DFT results

Compound  Symmetry  System  Functional  Remark  ¹⁴N quadrupole coupling constant e²qQ/h [MHz]  Atomic spin population (Voronoi partitioning) [electrons]
wurtzite AlN  P63mc  Mg on Al's site next to Mg on Al's site, charge +1, spin 3/2, about C1 symmetry, nucleus: N with 3 Al at 1.86 to 1.89 Å and 1 Mg at 2.01 Å, 3.18 Å from the atom with the most spin  r²SCAN on HSE06 geometries  -  1.31  0.217
c-BN  -  defect pair of C replacing N and interstitial H (C_N–H_i), charge -1, spin 1/2, about Cs symmetry, nucleus: N with 4 B at 1.55 to 1.57 Å, 2.54 Å from the atom with the most spin  r²SCAN on HSE06 geometries  this charge is never the stable one  -0.15  0.016